Simulation summary

PBEsol run on Ru-Rh-Pt compound RuRh2Pt [#119] finished: elastic Debye temperature θ_D = 475.1 K
PBEsol run on Sr-Mg-Ga compound SrMg4Ga2 [#65] finished: elastic Debye temperature θ_D = 331.6 K
HSE06 run on Cd3PbSe2S2 [#8] finished: elastic Debye temperature θ_D = 148.7 K
PBEsol run on Ge3Si3N8 [#9] finished: elastic Debye temperature θ_D = 736.0 K
PBEsol run on Li2Ba2PSb [P-6m2] finished: elastic Debye temperature θ_D = 268.4 K
PBEsol run on Ta2Rh3 [Fdd2] finished: elastic Debye temperature θ_D = 322.6 K
PBEsol run on Ta-Ru-Co compound Ta2RuCo5 [#65] finished: elastic Debye temperature θ_D = 475.0 K
r2SCAN run on magnesium tin oxide (Mg6Sn2O) [#164] finished: elastic Debye temperature θ_D = 335.8 K